Within the study of a defect (r2SCAN, along one configuration coordinate), a substitutional Fe impurity at the Ag site in Ag2CdSiS4 [I-42m] is found to have a full width at half height of the defect luminescence band at 300 K of 0.22 eV.
Within r²SCAN, the (101) facet of palladium gallium phosphide (Pd5GaP) [P4/mmm] is found to have an electron work function of 4.48 eV.
Within the study of a defect in DD-RSH-CAM (on r2SCAN's structures), an O monovacancy in magnesium aluminate spinel is found to have a min(E_T − E_V, E_C − E_T) for the deepest defect level in DD-RSH-CAM of 4.54 eV and a donor ionization energy of the anion vacancy relative to the conduction band edge from DD-RSH-CAM of 3.70 eV.
intermetallic MgNi2 (110) [Fd-3m] was studied in r2SCAN+rVV10, where its E_surf equals 2.10 J/m^2.
Within the study of adsorption in HSE06 (starting from r2SCAN's structures), intermetallic Pd6Cu7 (110) [I4/mmm] is found to have a HSE06-calculated hydrogen adsorption energy ΔE_H of -0.49 eV, a CO adsorption energy (HSE06) of -1.518 eV and a HSE06 adsorption energy difference E_ads(H) − E_ads(CO) of 1.03 eV.
titanium tantalum oxide (Ti2TaO6) [P42/mnm] was studied in r²SCAN, where its ΔE_f equals -3.22 eV/atom.
Within r2SCAN+rVV10, intermetallic Ca6Pb5 [Ibam] is found to have a mean specific surface energy of the Wulff polyhedron of 0.70 J/m^2, a surface area fraction of the dominant form on the equilibrium crystal shape of 24 %, a flatness of the equilibrium crystal habit of 1.258, an elongation of the Wulff shape of 1.04, a sphericity (Wulff construction) of 0.95 and a nanoparticle formation energy (size 5 nm) of -0.453 eV/atom.
Within r²SCAN, yttrium palladium silicide (Y3PdSi2) [Pnma] is found to have a cell volume per atom of 22.9 Å^3/atom.
alpha-MnMoO4 [C2/m] was studied in r2SCAN+U, with faces that a learned potential relaxed and DFT didn't, where its energy of formation of a 5 nm nanocrystal based on surface slabs optimised with an ML potential instead of DFT equals -1.997 eV/atom.
HfTi2Mn [F-43m] was studied in r²SCAN, where its theoretical density equals 7.67 g/cm3, its ΔE vs. competing phases equals 71 meV/atom, its cohesive energy equals 4.75 eV/atom and its electronic density of states at the Fermi level N(E_F) equals 0.72 per eV per atom.
intermetallic K2AuGa [P4/nmm] was studied in r2SCAN+rVV10, where its cell volume per atom equals 35.4 Å^3/atom.
A neutral O vacancy in ScMo2O6 [P21/c] was studied in r²SCAN, where its total magnetic moment change ΔM upon vacancy formation equals 0.31 μB.